Compound; Case; Theory; Remark; Harmonic vibrational wavenumber ν̃ [1/cm]
alpha-cristobalite SiO₂ (101) surface carrying 4.9 × 10¹⁴ single silanols/cm²; band of the O-H stretch of weakly hydrogen-bonded OH bonded to Hf and Si (one mode per cell) at the reacting site after the step O-HfCl3* + iPrOH → O-HfCl2(OiPr)* + HCl (earlier: HfCl4 binds at O-H and loses Cl as HCl), lateral cell size 1.6 nm²; rev-vdW-DF2; "such values missed their lab check in r2SCAN+rVV10; the product may have lower forms"; 3441